Simulation summary

According to LC-ωPBE-D3(BJ)/SMD//B3LYP-D4, H$_3$O⁺-assisted hydrolysis of the Zr–N bond of ZrF$_3$-NH$_2$ (a model cluster for the oxidized zirconium nitride surface) in water (3 additional explicit water molecules, 1 M etchant, hydrolysis) (remark: this method missed its lab check; the change with temperature is unreliable; the metal has fewer neighbors than in many solids, so may react far more easily than its film; the metal may hold too few waters; ωB97M-V's barriers on metals are below measured ones) has a log₁₀(k$_{TST}$/s⁻¹) per bond (80 °C, [etchant] = 1 M) of 5.8 and a log₁₀(k$_{TST}$/s⁻¹) per bond (160 °C, [etchant] = 1 M) of 7.3.
At the r2SCAN+rVV10 + transition-state theory with a kT/h prefactor level, a near-interface Si dangling bond with three C neighbours in SiO$_2$ on the polar 4H-SiC surfaces (0.8 Å into the 4H-SiC from interface 1, the Si face, (0001), of 4H-SiC against SiO2, total charge 0, reaction: Si-H + H′2 → Si-H′ + HH′) (remark: one path at one site in one model; an end point may not be fully relaxed; the products have a lower arrangement; the same calculation in HSE06 missed its lab check) shows a log10 of the backward rate constant in s⁻¹, including ZPE correction, at 125 °C of -19.7 and a log10 of the backward rate constant in s⁻¹, including ZPE correction, at 400 °C of -6.2.
According to HSE06, interstitial Ru in alpha-Al2O3 (R-3c) (charge +1, spin 1/2, about Ci symmetry, nucleus: Ru with 6 O at 2.08 to 2.23 Å and 2 Al at 2.23 to 2.24 Å, part of the defect and with the most spin) (remark: transition-metal guests' couplings missed their lab check; the orbital term is left out, and may be large) has a ¹⁰¹Ru isotropic hyperfine constant of 42.5 MHz and a ¹⁰¹Ru uniaxial hyperfine parameter (A∥ − A$_{iso}$)/2 of -34.0 MHz.
According to PBEsol on HSE06 geometries, Al on Ga's site next to interstitial F in wurtzite GaN (P63mc) (charge 0, spin 1/2, about Cs symmetry, nucleus: Al with 1 F at 1.72 Å and 3 N at 1.87 to 1.88 Å, part of the defect, 3.11 Å from the atom with the most spin) (remark: this charge is never the stable one) has a quadrupole coupling constant C$_Q$(²⁷Al) of 17.3 MHz and an integrated spin magnetization in the atom's Voronoi volume of 0.000 electrons.
According to G0W0@ωB97X-D3(BJ)//ωB97X-D3(BJ), gaseous WCl2Br (name: bromodichlorotungsten) (remark: not checked against measurements) has a binding energy of occupied level 1 counted down from the HOMO, degenerate levels counted once of 8.5 eV, a binding energy of occupied level 2 counted down from the HOMO, degenerate levels counted once of 9.5 eV, a binding energy of occupied level 3 counted down from the HOMO, degenerate levels counted once of 11.5 eV, a binding energy of occupied level 4 counted down from the HOMO, degenerate levels counted once of 12.0 eV, a binding energy of occupied level 5 counted down from the HOMO, degenerate levels counted once of 12.4 eV and a binding energy of occupied level 6 counted down from the HOMO, degenerate levels counted once of 12.9 eV.
At the HSE06 level, a near-interface H_i at the Al$_{0.25}$Ga$_{0.75}$N(0001)/Al$_2$O$_3$ interface (Ga-face (0001) Al$_{0.25}$Ga$_{0.75}$N/amorphous Al$_2$O$_3$ interface 1, 5.1 Å on the a-Al$_2$O$_3$ side, bonded to 1 O in charge state +1, to 2 Al in charge state -1) (remark: one site in one model; the H stays a proton, with its electrons on the stack's own atoms; its depth differs with its charge; this method missed its lab check) shows an effective correlation energy U_eff at charge state 0 of -3.45 eV.
According to r2SCAN on r2SCAN+rVV10 geometries, a surface Hf atom (bonded to 4 F and 4 O; 2.2 Å below the adsorbate-free surface's top heavy atom) beside intact adsorbed HNMe2 on fluorinated monoclinic HfO$_2$($\bar{1}$11) with a surface F density of 18.3 × 10¹⁴ cm⁻² (surface coverage 0.76 nm⁻²) (remark: the surface is metastable, as it has a lower form; a bond of the surface opens) has a Bader atomic charge q(Hf) in the electronic ground state of 2.73 e and a Bader atomic charge q(Hf) in the core-hole final state, hole charge counted of 2.92 e.
According to dielectric-dependent r2SCAN hybrid on r2SCAN geometries, B_Ga substitutional defect at a 90° Shockley partial with Ga core in gallium(III) arsenide (F$\bar{4}$3m) (Burgers vector 1/6⟨112⟩, line along ⟨110⟩, glide plane (111), core structure: glide set, with the double-period reconstruction, one defect per 16.0 Å of line) (remark: the same calculation in r2SCAN missed its lab check in Si) has a defect–dislocation interaction energy at defect charge q = 0, with attraction counted as positive of 0.48 eV.
According to rev-vdW-DF2, the bond scission of adsorbed CH$_2$CH that gives CH$_2$* and CH* on the Al-terminated (100) surface of NiAl (remark: this method missed its lab check; only an estimate, as no saddle converged) has a transition-state energy relative to the adsorbed reactant of 1.46 eV.
According to PBEsol ΔSCF on r2SCAN+rVV10 geometries, a C atom (bonded to 2 H, C and Al; C-C 1.54 Å, C-Al 1.95 Å) of intact adsorbed AlEt2Cl on (101) surface of α-cristobalite SiO$_2$ with a single-silanol density of 4.9 nm⁻² (surface coverage 0.61 nm⁻²) (remark: its lab check passed, but had no case like this) has a C 1s core ionization energy (relative to the vacuum level of the surface with no adsorbate, calibrated using one experimental peak) of 288.81 eV.
According to r²SCAN, an O atom (bonded to 2 In, 1 Ga and 1 Zn; 3.84 Å from the defect) at an O vacancy holding one H (charge +1; as H on metal; the missing O was bonded to 2 In and 1 Zn; nearest metals In at 2.1 Å, Zn at 2.5 Å, Zn at 2.6 Å, In at 2.7 Å and Zn at 3.2 Å) in amorphous In-Ga-Zn oxide (In:Ga:Zn = 2:1:2) (remark: such values missed their lab check; a learned potential made the glass) has a nuclear quadrupole coupling constant C_Q of ¹⁷O of -1.59 MHz and an EFG tensor asymmetry of 0.16.
According to HSE06, a complex of hafnium substituting for aluminum and lithium substituting for aluminum in aluminium nitride (charge +1, spin 1, about Cs symmetry, nucleus: N with 4 Al at 1.87 to 1.90 Å, 2.91 Å from the atom with the most spin, mean of 2 alike) has a p-projected spin magnetization within the atom's PAW sphere of 0.035 electrons.
At the rev-vdW-DF2 level, the reaction TiCpCl3* + H* → TiCl3* + CpH* on Al-terminated Al3Ti(110) precovered with 17.1 H per nm² (slab cell with a surface area of 1.4 nm²) (remark: this method missed its lab check on clean surfaces' barriers; the layer rearranges into a higher form than its reference, and a lower one may exist; the barrier may be too high, as the path starts above the reactants' lowest state; the search may have missed a lower arrangement of the layer; a lower path, on which other bonds change too, may exist; the path may rise further; only an estimate, as no saddle converged) shows a ΔE‡ from the separately adsorbed reactants of 3.44 eV.
According to r²SCAN, wurtzite AlN with Mg on 25% of the cation sites and W on 8.33% of the cation sites (stress-free, one quasi-random Al32Mg12W4N48 cell, uniform polarization reversal through the layered hexagonal structure) (remark: not checked against measurements; an electronic state is unsure; a structure has almost no gap, so the k-mesh may be too coarse) has a switching barrier E$_b$ of 117.6 meV per formula unit and an energy difference between the reversed and initial states at fixed dopant positions of 23.3 meV per formula unit.
According to r²SCAN, rhenium (P6$_3$/mmc) (under (0001)[2$\bar{1}$$\bar{1}$0] shear, all other stress components relaxed) (remark: in r2SCAN the structure is unstable, or nearly so, even before it's strained) has an initial shear modulus of 165 GPa.
According to binary-encounter-Bethe (BEB) theory on Hartree-Fock orbitals with an ωB97M-V threshold, gaseous InF3(SMe2) (name: (dimethyl sulfide)trifluoroindium) (remark: this method missed its lab check) has a total electron ionization (EI) cross-section maximum of 14.1 Å².
According to HSE06 ΔSCF on r2SCAN geometries, an O atom (neighbours Ga at 1.88 Å (which has 5 O), Zn at 1.98 Å (6 O), Ga at 1.99 Å (5 O), Zn at 2.13 Å (5 O)) in amorphous Ga-Zn-O with Ga:Zn = 2:1 (defect-free quenched configuration #3) (remark: not checked against measurements; a learned potential made the glass) has an O 1s binding energy relative to the average for oxygen in the defect-free film of -0.76 eV.
At the r2SCAN ΔSCF on r2SCAN+rVV10 geometries level, a surface Co atom (bonded to 9 Co, and to 2 C of the adsorbate; 0.2 Å above the adsorbate-free surface's top heavy atom) beside intact adsorbed Mo(C6H6)2 on bare (0001)-oriented cobalt surface (surface coverage 1.19 nm⁻²) (remark: its lab check passed, but had no case like this; partly dissociated, with a bond stretched by over 18%; its calibration, in a metal, may not carry over; about the mean of a spin-split line) shows a Co 2p3/2 core-level binding energy relative to E$_F$ (calibrated against one experimental peak) of 778.31 eV.
According to r2SCAN+rVV10, one Pt adatom on a single-layer h-BN sheet has a minimum adatom–N distance in the ground-state adsorption geometry of 2.00 Å, a vertical distance above the outermost atom of the clean surface, at the minimum-energy site of 2.14 Å, a Bader charge at the most stable site of -0.10 e and a Hirshfeld spin moment (absolute value) of the adsorbed atom at its global-minimum adsorption site of 0.00 μB.
According to rev-vdW-DF2, the reaction MoBr2* → MoBr* + Br* on Mo/Si-terminated tetragonal MoSi2(110) (remark: this method missed its lab check) has a transition-state energy relative to the adsorbed reactant of 1.09 eV.
According to rev-vdW-DF2, the band of the N-H stretch of weakly hydrogen-bonded NH bonded to three Ti (4 modes per cell) at the reacting site after the step N-H* + MoO2Cl2 → N-MoO2Cl* + HCl on TiN(111) with a full layer of NH in place of the next N layer (0.9 nm² per periodic cell) (remark: not checked against measurements; an idealized termination; the product may have lower forms) has an I$_{IR}$ per cell (E ⊥ surface) of 51 km/mol.
According to ωB97M-V//r2SCAN+rVV10, the reaction Hf(acac)2* + F* + Hacac(g) → Hf(acac)3* + HF(g) at a top Hf atom (originally bonded to 6 F) on HfF$_4$($\bar{1}$11) facet (1.78 nm² slab cell) (remark: not checked against measurements; a state may be metastable) has a ΔE$_{uptake}$ of the ligand of 0.39 eV.
According to HSE06, iron substituting for yttrium in cubic yttrium(III) oxide (charge -2, spin 3/2, on the Y site with 6 O at a mean 2.28 Å, about C1 symmetry, nucleus: Fe with 3 O at 1.96 to 2.14 Å, part of the defect and with the most spin) (remark: transition-metal guests' couplings missed their lab check; the orbital term is left out, and may be large) has an isotropic ⁵⁷Fe hyperfine coupling constant A$_{iso}$ of -36.5 MHz and an axial component T of the ⁵⁷Fe hyperfine tensor (A∥ = a$_{iso}$ + 2T) of 6.57 MHz.
At the r2SCAN on HSE06 geometries level, a complex of boron substituting for silicon and nitrogen substituting for oxygen in zircon-type hafnium orthosilicate (charge -1, spin 1/2, about Cs symmetry, nucleus: N with 1 B at 1.55 Å and 2 Hf at 2.18 to 2.24 Å, part of the defect and with the most spin) shows a ¹⁴N quadrupole coupling constant e²qQ/h of 5.83 MHz and an integrated spin magnetization in the atom's Voronoi volume of 0.861 electrons.